DFT results

| Formula | Symmetry | System | Theory | Remark | Result | experimental value |
|---|---|---|---|---|---|---|
| SnHgSe2 | P63mc | - | r2SCAN+rVV10 | - | softest optical mode frequency at q = 0 (negative if unstable) 14.45 cm^-1 | - |
| SrPdSb | P63/mmc | - | LDA (VWN) | - | calculated bandgap energy 0.00 eV | - |
| MgZnO2 | P63mc | under 3 GPa pressure | TASK | - | calculated bandgap energy 3.32 eV | Mg0.5Zn0.5O (alloy): band gap = 4.5 eV (film, metastable solid solution) |
| Ti8CuAgZn2 | I4/mmm | - | TM | doubtful: it includes the strain energy of another functional's geometry | formation energy referenced to the P4/mmm phases of Ti4AgZn and Ti4CuZn 13.14 meV per atom | - |
| Ga5AlN2P4 | P3m1 | -0.8% (11-20) biaxial strain | PET-OMat-S+D3(BJ) (machine-learned potential) | - | elastic strain energy 1.417 meV per atom; mean in-plane stress (negative in compression) -1.677 GPa | - |
| Ra2LaBiO6 | C2/m | - | DFT (r2SCAN) | - | bulk modulus B0 114 GPa | - |
| MnCr2Te4 | P-1 | - | DFT (PBEsol) | - | total magnetic moment per atom 0.00 μB/atom | - |
| MgZn3Si4As8 | P1 | - | DFT (PBEsol) | - | softest optical mode frequency at q = 0 (negative if unstable) 55.76 cm^-1 | - |